Computed values

Within B1WC, orthorhombic ZnHg3Se2Te2 (No. 35) (remark: doubtful: the k-mesh, or the interpolation on it, may be too coarse) is found to have a theoretical band gap of 0.4 eV.

tetragonal Mo2FeB2 (No. 127) (biaxially strained by +2.4% in the (110) plane, cell otherwise fixed) was studied in mBEEF, where its theoretical band gap equals 0.0 eV.

Within HISS, monoclinic Ca2V3O8 (No. 12) (biaxial ε∥ = +1.5%, (001) plane) is found to have a theoretical band gap of 3.8 eV.

Within hybrid DFT (HSE06), trigonal Nb2MoSe2Te4 (No. 156) is found to have a theoretical band gap of 0.0 eV.